Simulation summary

Ni2ZrS4 in I4_1/a was studied in r²SCAN, where its net magnetic moment equals 0.00 μB per atom.

Within r2SCAN+rVV10, Mg2As2O7 (magnesium pyroarsenate) in Cm is found to have a calculated band gap of 1.58 eV.

Sn(SeO3)2 (tin(IV) selenite) in Pa-3 was studied in r²SCAN, where its net magnetic moment equals 0.00 μB per atom.

LaBi2 in C2/m (compare: mixture) was studied in BEEF-vdW, where its formation energy in BEEF-vdW equals -0.703 eV per atom, its spread of the formation energy over BEEF-vdW's ensemble equals 0.164 eV per atom, its spread of the energy above the mixture of its competing phases equals 69 meV per atom and its share of the ensemble in which it lies below the mixture of its competing phases equals 64 %.